Task: estimate the HSE06 result for an Os dopant on a Hf site (Os_Hf) in monoclinic HfO2 [P21/c] (spin-polarized, total moment 1 μB at charge state +3 and 2 μB at charge state +2) (remark: such values missed their lab check).
Answer: relaxation energy (charge +3, from the geometry of charge +2) 0.81 eV, Huang Rhys factor (charge +3, from the geometry of charge +2) 20, effective phonon energy (charge +3, along the +3/+2 configuration coordinate) 32 meV, relaxation energy (charge +2, from the geometry of charge +3) 0.89 eV, Huang Rhys factor (charge +2, from the geometry of charge +3) 22 and effective phonon energy (charge +2, along the +3/+2 configuration coordinate) 33 meV